Simulation summary

CuYSb<sub>2</sub> (P4/nmm), crystal structure from r2SCAN / LAK / product ρλ of resistivity and mean free path (constant mean free path, along a): 14.4 ×10⁻¹⁶ Ω m² / product ρλ of resistivity and mean free path (constant mean free path, along c): 54.3 ×10⁻¹⁶ Ω m² / product ρλ of resistivity and mean free path (constant mean free path, from the conductivity's mean over directions): 19.1 ×10⁻¹⁶ Ω m²
SiBr* → Br* + Si* on Si-terminated tetragonal WSi<sub>2</sub>(112) / rev-vdW-DF2 / Si-Br distance in the transition state (breaking bond): 2.41 Å / magnitude of the transition state's imaginary frequency (rigid slab): 53 cm-1 / net Bader charge on the adsorbate in the transition state: -0.19 e / zero-point correction to the forward barrier: -0.01 eV
Si<sub>4</sub>O<sub>5</sub>N<sub>2</sub>-covered Si(001), O atom (bonded to 2 Si at 1.59 to 1.63 Å with an angle of 154°; 2.6 Å from the defect's centre; 0.4 Å into the amorphous Si4O5N2 from the interface) at interstitial H (charge +1; 1.0 Å into the Si from the interface) in a stack / HSE06 ΔSCF (remark: atoms' shifts narrowly missed their lab check; one small model of the interface) / core-level O 1s binding-energy shift (relative to the mean line inside the amorphous Si4O5N2 without the defect): 0.18 eV
the reaction CH3NCH(O)O* → CH3N* + HCOO* on Cu(111) / rev-vdW-DF2 (remark: this method missed its lab check) / activation barrier from the adsorbed reactant: 0.40 eV
gas-phase dissociative electron attachment e⁻ + CuCp(PF3) → CuCp + PF3⁻ / PBE0-D3(BJ)//ωB97X-D3(BJ) (remark: not checked against measurements) / thermochemical threshold energy at 0 K: 2.15 eV
InAs:Ge (F-43m, N_Ge = 5.6×10²⁰ cm⁻³, 3.12% of In sites), regular array of uncharged dopant atoms, r2SCAN+rVV10-optimized cell of the undoped host, spin-orbit effects omitted / HSE06 on r2SCAN geometries (remark: this method missed its lab check) / rise of the absorption edge (undoped host with as many electrons in rigid bands): 1.467 eV / optical effective mass (undoped host with as many electrons in rigid bands): 0.230 m_e / unscreened plasma energy (undoped host with as many electrons in rigid bands): 1.83 eV
Pb<sub>3</sub>Zr<sub>5</sub>Si (P6<sub>3</sub>/mcm), crystal structure from r2SCAN / r2SCAN + SOC + Boltzmann transport with a constant mean free path (remark: not checked against measurements) / transverse orbital magnetoresistance Δρ/ρ (averaged over three axes, with field times mean free path at 100 T nm): 3.5 % / transverse orbital magnetoresistance Δρ/ρ (averaged over three axes, with field times mean free path at 1000 T nm): 79 % / longitudinal orbital magnetoresistance Δρ/ρ (averaged over three axes, with field times mean free path at 100 T nm): 1.5 % / longitudinal orbital magnetoresistance Δρ/ρ (averaged over three axes, with field times mean free path at 1000 T nm): 21 %
C (Fd-3m), Nb on C's site, charge +1, Nb relaxed off the site, no free-carrier scattering, 1e20 defects/cm³ / PBEsol (partly with r2SCAN force constants) + T-matrix and Boltzmann transport (remark: the same calculation in r2SCAN missed its lab check on dopants that give free carriers; from a small supercell, whose images affect the defect strongly) / lattice thermal conductivity at 200 K: 701 W/(m K) / lattice thermal conductivity at 400 K: 381 W/(m K) / lattice thermal conductivity at 600 K: 339 W/(m K)
interstitially incorporated Co in amorphous HfSiO<sub>4</sub>, in the 0 charge state, mean over the most stable site of each cell / r2SCAN (remark: not checked against measurements; a learned potential made the glass; the glass settled further in some cells) / solution energy (against bulk Co): 2.39 eV / solution energy (against a free Co atom): -2.24 eV
hcp Ru(0001) / Os2Al3-type Os2Al3(110) junction, stack given from the bottom upwards, 15:3 matched surface cells, coherency strain up to 1.3%, azimuthal misorientation 26° between successive crystals' close-packed rows / r2SCAN (remark: this method missed its lab check; an idealized interface) / work of adhesion (between the lower Ru and the upper Os2Al3): 4.31 J/m²
amorphous In-Ga-Zn oxide (In:Ga:Zn = 1:1:4), O atom (bonded to 1 In and 3 Zn at 1.94 to 2.13 Å), defect-free, quenched sample 1 / HSE06 on r2SCAN geometries (remark: such values missed their lab check; a learned potential made the glass) / quadrupole coupling C_Q of ¹⁷O: 3.84 MHz
RuCp adsorbed on Ru(10-11) / rev-vdW-DF2 / shortest bond from adsorbate Ru to surface Ru: 2.48 Å / longest Ru-C bond length within the adsorbate: 2.29 Å / C-C bond length within the adsorbate: 1.43 Å
O vacancy near the interface of a-SiO<sub>2</sub> on ML MoS<sub>2</sub>, a-SiO<sub>2</sub>, distance to interface 1: 1.8 Å, site coordination: 2 Si, E<sub>F</sub> = E<sub>VBM</sub>(ML MoS<sub>2</sub>), reference: O<sub>2</sub> molecule / HSE06+D3(BJ) (remark: one site in one model; includes a wider rearrangement of the stack; not converged with the cell's size; not checked against measurements) / formation energy (charge +2): 4.70 eV
cubic BAs (F-43m), vacancy of B, net spin 1 μB at charge -2 and 0 μB at charge -3 / HISS / mass-weighted displacement ΔQ between the charge states (-2/-3): 1.29 amu^½ Å / largest displacement of an atom between the charge states (-2/-3): 0.05 Å
Mo_5 cluster supported on a MoS<sub>2</sub> monolayer, no reaction with the surface / r2SCAN+rVV10 (remark: this method missed its lab check; rests on an intact structure that is metastable against reacting with the surface; the flat form isn't level) / energy of the heaped or upright form less the flat-lying form: -1.64 eV
amorphous oxide of In and Zn in the atomic ratio 1:5, Zn atom (neighbours O at 1.91, 1.95 and 2.02 Å; nearest metal Zn at 2.66 Å; 2.32 Å from the defect) at an O vacancy (charge +1; the missing O was bonded to 1 In and 3 Zn; nearest metals Zn at 1.3 Å, Zn at 1.7 Å, Zn at 2.3 Å, In at 2.6 Å and Zn at 3.3 Å) / LAK on r2SCAN geometries (remark: not checked against measurements; a learned potential made the glass; it may ionize in a larger cell; the isotropic part lacks core polarization; this form is never the stable one in HSE06) / isotropic ⁶⁷Zn hyperfine coupling: 5.6 MHz / principal ⁶⁷Zn hyperfine value (smallest in size): 3.8 MHz / principal ⁶⁷Zn hyperfine value (middle in size): 5.3 MHz / principal ⁶⁷Zn hyperfine value (largest in size): 7.8 MHz
polar orthorhombic (Pca21) Hf0.5Zr0.5O2 with Gd on 12.5% of the cation sites and compensating vacancies on 3.12% of the O sites, (111) film at 0% biaxial strain, one quasi-random Hf14Zr14Gd4O62 cell, single domain, axis 1 the long one and 3 along the polarization as counted from fluorite / r2SCAN+rVV10 (remark: not checked against measurements) / piezoelectric constant d33,f of a clamped film (along its normal): -0.34 pm/V
Sb on B's site in free-standing monolayer h-BN / r2SCAN+rVV10 (remark: depends on the cell's size; not checked against measurements) / formation energy when neutral (from solid Sb and α-B): 4.64 eV
N on O's site in amorphous In-Ga-Zn oxide (In:Ga:Zn = 4:2:3), at an O site originally bonded to Ga at 1.85 Å, Zn at 1.87 Å, In at 2.14 Å, Fermi level at the conduction band minimum, against ½N2 and ½O2 / HSE06 (remark: a learned potential made the glass; not checked against measurements, and a related check on crystals missed; one site in one model) / formation energy (charge +1): 5.43 eV / formation energy (charge -1): 4.01 eV
H-covered silicon (001) surface with 2×1 periodicity, apart from the reaction site, containing one subsurface Sn atom just under the reaction site, reaction Cl* + H* → HCl(g) (recombinative desorption) at the two atoms of one dimer (Si-Cl and Si-H), 2.36 nm² surface cell / RPBE//r2SCAN+rVV10 (remark: r2SCAN+rVV10 missed its lab check on barriers; no saddle was found) / activation barrier: 2.39 eV
amorphous Ga-Zn oxide (Ga:Zn = 5:1), Ga atom (neighbours O at 1.81, 1.83, 1.85 and 1.86 Å; nearest metal Zn at 2.83 Å; 2.97 Å from the defect) at interstitial H (charge 0; as H on metal; nearest metals Zn at 1.9 Å, Ga at 2.2 Å, Ga at 2.8 Å, Ga at 2.9 Å and Ga at 3.0 Å) / LAK on r2SCAN geometries (remark: a learned potential made the glass; this form is never the stable one in HSE06) / net s spin on the atom (in its PAW sphere): -0.001 electrons / net p spin on the atom (in its PAW sphere): -0.002 electrons / net d spin on the atom (in its PAW sphere): 0.001 electrons
Ag (Fm-3m), free-standing 1.74 nm thick (110) film, 12 atomic layers, 300 K, current along [1-10] / PBEsol on rescaled r2SCAN geometries (remark: not checked against measurements) / ballistic conductance per width (Fermi level shifted by -0.2 eV): 20.5 G₀/nm / ballistic conductance per width (Fermi level shifted by -0.1 eV): 21.0 G₀/nm / ballistic conductance per width (Fermi level shifted by +0.1 eV): 21.5 G₀/nm / ballistic conductance per width (Fermi level shifted by +0.2 eV): 21.3 G₀/nm
amorphous multicomponent oxide with In, Ga and Zn cations in a mole ratio of 3:1:1, O atom (bonded to 2 In and 2 Zn; 3.81 Å from the defect) at an O vacancy (charge +2; the missing O was bonded to 3 In; nearest metals In at 2.1 Å, In at 2.2 Å, In at 2.3 Å, In at 3.2 Å and In at 3.3 Å) / LAK on r2SCAN geometries (remark: such values missed their lab check; a learned potential made the glass) / quadrupole coupling C_Q of ¹⁷O: 2.11 MHz
amorphous phase of InGaZnO<sub>4</sub> (3 K/ps quench), In atom (bonded to 6 O; to 5 O without the defect; 3.10 Å from the defect) at an O vacancy holding one H (charge +1; as H on metal; the missing O was bonded to 3 In and 1 Zn; nearest metals Zn at 2.0 Å, In at 2.0 Å, In at 2.7 Å, In at 3.1 Å and Ga at 3.3 Å) / r2SCAN (remark: not checked against measurements; a learned potential made the glass; without the cell's charged background, about 0.2 eV higher per unit of positive charge; with the core hole its sign may differ) / initial-state In 1s binding-energy shift (relative to its element's mean in the defect-free film): -0.11 eV / initial-state In 1s binding-energy shift (relative to the same atom without the defect): 0.16 eV